- corundum (aluminum oxide), Mg atom occupying an Al lattice site, charge 0, spin 1/2, about C1 symmetry, nucleus: Al with 6 O at 1.83 to 1.98 Å, 1.87 Å from the atom with the most spin: DD-PBE0 on HSE06 geometries (remark: the isotropic part lacks core polarization) isotropic component of the aluminum-27 hyperfine interaction -25.2 MHz, ²⁷Al dipolar hyperfine coupling b (A∥ = a_iso + 2b) 1.06 MHz